DFT results

ordered Ta0.5Nb0.5C (P-6m2) / MACE-MPA-0 (machine-learned potential) / shear modulus (Hill average): 77.41 GPa / Young's modulus (Hill average): 212.9 GPa / Poisson's ratio (Hill average): 0.375 / longitudinal speed of sound in a polycrystal: 6.400 km/s / transverse speed of sound in a polycrystal: 2.859 km/s / elastic Debye temperature: 407.8 K
Ta3VO8 (P2/m), +1% biaxial strain in the (001) plane / DFT-PBE / calculated band gap: 0.0 eV
layered LiCoO2, +3% strain applied along the [0001] axis / DFT-PBEsol (remark: doubtful) / mean electronic relative permittivity: 8.667 / long-wavelength refractive index (mean over directions): 2.944
Al2B2N3As (Pmm2) / PBE+D3(BJ) (remark: doubtful) / hole mass (harmonic mean over directions): 0.401 m_e
TiMo (Pm-3m) / optB88-vdW / density of states within about 0.2 eV of the Fermi level: 1.747 states/eV per atom / energy relative to the Cmmm structure: 39.72 meV/atom
InGa2AlP4 (P-4m2) / DFT-PBEsol / static dielectric constant: 13
Ru4Rh2CoIrAl8 (Cmmm) / DFT-PBEsol / density: 8.615 g/cm³ / mean distance to the nearest neighbour: 2.547 Å / lattice constant a: 5.913 Å / lattice constant b: 11.87 Å / lattice constant c: 5.917 Å / mean distance from the Ir site to its 8 nearest neighbours: 2.574 Å
ordered In0.5Al0.5Sb (R3m), -3% strain applied along the [0001] axis / DFT-PBEsol / calculated band gap: 0.3 eV
PbSiP2 (R3m), (0001) biaxial strain, ε = -0.8% / PBE+D3(BJ) / lattice constant a: 3.704 Å / density: 4.921 g/cm³ / mean distance to the nearest neighbour: 2.338 Å / shortest distance from P to its first shell of neighbours: 2.192 Å / longest distance from P to its first shell of neighbours: 2.335 Å / strain normal to the (0001) plane: 0.096 %
HfZr2CN2 (P3m1), at 8 GPa / DFT-PBE / change in volume: -3.014 %
KCNTe (Pbcm) / LAK / mean electron effective mass: 0.89 m_e
FeCo2Si6 (P-3m1) / LAK (remark: doubtful: it includes the strain energy of another functional's geometry) / formation energy: 0.0 eV/atom